Calculated properties

According to MACE-MPA-0 (machine-learned potential), Sc₅In₂Al (space group I4/mmm, no. 139) (remark: doubtful: it relaxed to a cell whose proportions differ from the given one's by over 8%) has an incompressibility of 62 GPa.